Computed values

MgNaAsO₄ in No. 82, substitutional Mo impurity at the As site (MoAs), on 1 of 5 sublattice sites
functional: r2SCAN+rVV10
total spin magnetic moment of the cell: 1 Bohr magnetons

Rb2CaCl2I2 in I4/mmm, neutral Rb-on-Ca antisite, 35-atom cell
functional: r2SCAN meta-GGA
total spin magnetic moment of the cell: 1 Bohr magnetons
largest atomic spin magnetic moment: 0.157 Bohr magnetons

Ni₃Pt₄Hf in No. 12
functional: r2SCAN+rVV10
remark: doubtful
total spin magnetic moment of the cell: 11.12 Bohr magnetons

AgC₄N₃ (silver tricyanomethanide) in No. 8, substitutional Mg impurity at the Ag site (MgAg), on 1 of 4 sublattice sites
functional: r2SCAN+D3(BJ)
remark: doubtful
total spin magnetic moment of the cell: 0.332 Bohr magnetons
largest atomic spin magnetic moment: 0.050 Bohr magnetons

double perovskite RuLa₂LiO₆, neutral H at an interstitial site (Hᵢ), 40-atom host supercell
functional: r2SCAN+D3(BJ)
remark: not the ground state
total spin magnetic moment of the cell: 11 Bohr magnetons
largest atomic spin magnetic moment: 1.717 Bohr magnetons

Ag₃CsF₆ in No. 1, substitutional Hg impurity at the Ag site (HgAg) (site 1 of 3), on 1 of 9 sublattice sites
functional: DFT (PBEsol)
remark: doubtful
total spin magnetic moment of the cell: 0.467 Bohr magnetons
largest atomic spin magnetic moment: 0.114 Bohr magnetons

Ga₂MgCa in No. 225, substitutional Mn impurity at the Mg site (MnMg), on 1 of 8 sublattice sites
functional: DFT (PBEsol)
remark: doubtful: the moment doesn't fit the electron count, so bands are partly filled on this k-mesh
total spin magnetic moment of the cell: 3.519 Bohr magnetons
largest atomic spin magnetic moment: 3.634 Bohr magnetons

Sr4CaTe5 in I4/mmm, neutral Sr vacancy (site 2 of 2), 30-atom cell
functional: r2SCAN meta-GGA
remark: doubtful: the moment doesn't fit the electron count, so bands are partly filled on this k-mesh
total spin magnetic moment of the cell: 1.534 Bohr magnetons
largest atomic spin magnetic moment: 0.595 Bohr magnetons

α-V2O5 in Pmmn, P substituting for O (2-fold site), 10% P
functional: mBEEF
remark: doubtful: the moment doesn't fit the electron count, so bands are partly filled on this k-mesh
total spin magnetic moment of the cell: 1.717 Bohr magnetons
largest atomic spin magnetic moment: 0.429 Bohr magnetons

LaIn2BiTe4 in P2/m, Ti substituting for Bi, 1 in 4
functional: r2SCAN meta-GGA
total spin magnetic moment of the cell: 1 Bohr magnetons
largest atomic spin magnetic moment: 1.043 Bohr magnetons

ordered WS₀.₅Se₁.₅ in No. 25, substitutional Sb impurity at the Se site (SbSe) (site 1 of 3), on 1 of 12 sublattice sites
functional: rVV10
remark: doubtful
total spin magnetic moment of the cell: 0.193 Bohr magnetons
largest atomic spin magnetic moment: 0.024 Bohr magnetons

ordered W₀.₅Mo₀.₅S₁.₅Te₀.₅ in No. 160, neutral vacant S site (VS) (site 3 of 3), 24-atom host supercell
functional: r2SCAN meta-GGA
total spin magnetic moment of the cell: 0.000 Bohr magnetons
largest atomic spin magnetic moment: 0.000 Bohr magnetons

ordered ZnSe₀.₅Te₀.₅ in No. 25, neutral Te-on-Zn antisite defect (TeZn) (next to 4 Te), 24-atom host supercell
functional: DFT-LDA
total spin magnetic moment of the cell: 0.002 Bohr magnetons
largest atomic spin magnetic moment: 0.000 Bohr magnetons

Cs2RbInI4 in P2/m, neutral In vacancy, 32-atom cell
functional: r2SCAN meta-GGA
total spin magnetic moment of the cell: 1 Bohr magnetons
largest atomic spin magnetic moment: 0.167 Bohr magnetons

monoclinic lanthanum niobate, substitutional Re impurity at the Nb site (ReNb), on 1 of 4 sublattice sites
functional: DFT (PBEsol)
total spin magnetic moment of the cell: 2 Bohr magnetons

Tl₃CO₃F in No. 176, substitutional Hg impurity at the Tl site (HgTl), on 1 of 12 sublattice sites
functional: DFT (PBEsol)
remark: doubtful
total spin magnetic moment of the cell: 0.500 Bohr magnetons
largest atomic spin magnetic moment: 0.104 Bohr magnetons

ordered Ni₃In₀.₅Ga₀.₅ in No. 123, neutral In-on-Ni antisite defect (InNi) (next to 4 In and 8 Ni), 32-atom host supercell
functional: DFT (PBEsol)
remark: doubtful: a reported test of magnetic order or of stability may not show what is said of it
total spin magnetic moment of the cell: 3.31 Bohr magnetons

GaAs (gallium arsenide), substitutional W impurity at the Ga site (WGa), on 1 of 16 sublattice sites
functional: DFT (PBEsol)
total spin magnetic moment of the cell: 1.072 Bohr magnetons
largest atomic spin magnetic moment: 0.625 Bohr magnetons

ZnCr2SnO6 in R3, neutral Cr vacancy (site 2 of 2), 40-atom cell
functional: DFT (PBEsol)
total spin magnetic moment of the cell: 18 Bohr magnetons
largest atomic spin magnetic moment: 2.420 Bohr magnetons

Ba2LaTaO6 in R-3, Cd substituting for La, 1 in 4
functional: DFT (PBEsol)
remark: doubtful
total spin magnetic moment of the cell: 1 Bohr magnetons

Sn₃Al₂Zn₃N₈ in No. 81, neutral vacant Sn site (VSn) (site 2 of 2), 32-atom host supercell
functional: DFT-LDA
total spin magnetic moment of the cell: 0.009 Bohr magnetons
largest atomic spin magnetic moment: 0.001 Bohr magnetons

BaGaBO3F2 in P63/m, Cd substituting for Ga, 1 in 6
functional: r2SCAN meta-GGA
total spin magnetic moment of the cell: 1 Bohr magnetons
largest atomic spin magnetic moment: 0.155 Bohr magnetons

ordered K₀.₅Na₀.₅RuO₃ in No. 15, substitutional Li impurity at the Na site (LiNa), with 25% lithium
functional: r2SCAN+D3(BJ)
remark: not the ground state
total spin magnetic moment of the cell: 8 Bohr magnetons
largest atomic spin magnetic moment: 0.475 Bohr magnetons

epsilon-iron monosilicide in No. 198, substitutional Sn impurity at the Fe site (SnFe), with 3.12% tin
functional: r2SCAN meta-GGA
remark: doubtful: the moment doesn't fit the electron count, so bands are partly filled on this k-mesh
total spin magnetic moment of the cell: 26.75 Bohr magnetons
largest atomic spin magnetic moment: 1.316 Bohr magnetons

TiS₃ (titanium trisulfide) in No. 11, substitutional Li impurity at the S site (LiS) (site 3 of 3), on 1 of 24 sublattice sites
functional: r2SCAN+rVV10
total spin magnetic moment of the cell: 1 Bohr magnetons
largest atomic spin magnetic moment: 0.290 Bohr magnetons

SnTaNbO6 in Cm, neutral O vacancy (site 4 of 6), 27-atom cell
functional: r2SCAN meta-GGA
total spin magnetic moment of the cell: 2 Bohr magnetons
largest atomic spin magnetic moment: 0.911 Bohr magnetons

ordered Ga₀.₁₂₅Al₀.₈₇₅P in No. 111, neutral vacant Al site (VAl) (site 2 of 4), 64-atom host supercell
functional: r2SCAN+D4
total spin magnetic moment of the cell: 3 Bohr magnetons
largest atomic spin magnetic moment: 0.370 Bohr magnetons

SnSi₂Ge₃ in No. 186, neutral vacant Si site (VSi) (site 2 of 2), 36-atom host supercell
functional: DFT (PBEsol)
total spin magnetic moment of the cell: 0.092 Bohr magnetons
largest atomic spin magnetic moment: 0.005 Bohr magnetons

Ba3Cr2S6 in R-3c, Sb substituting for S, 1 in 24
functional: r2SCAN+rVV10
remark: not the ground state
total spin magnetic moment of the cell: 23 Bohr magnetons
largest atomic spin magnetic moment: 2.979 Bohr magnetons

InLaSr₂Te₄ in No. 10, neutral La-on-Sr antisite defect (LaSr) (site 1 of 2), 32-atom host supercell
functional: r2SCAN meta-GGA
remark: doubtful
total spin magnetic moment of the cell: 0.332 Bohr magnetons
largest atomic spin magnetic moment: 0.031 Bohr magnetons

Na4AgI5 in R-3m, neutral I vacancy (site 2 of 3), 30-atom cell
functional: r2SCAN+rVV10
total spin magnetic moment of the cell: 1 Bohr magnetons
largest atomic spin magnetic moment: 0.033 Bohr magnetons

ZrS₃ (zirconium trisulfide) in No. 11, substitutional Al impurity at the S site (AlS) (site 2 of 3), on 1 of 36 sublattice sites
functional: DD-RSH-CAM
remark: doubtful
total spin magnetic moment of the cell: 1 Bohr magnetons